NbHfSrBaO6 (I-4m2, tetragonal) by DFT-PBE => D(E) averaged from about 0.4 eV below to about 0.4 eV above EF 0.235 states/eV per atom
ScInO3 (R3c), -3% biaxial strain in the (0001) plane by PBE0 => theoretical Eg^dir 5.109 eV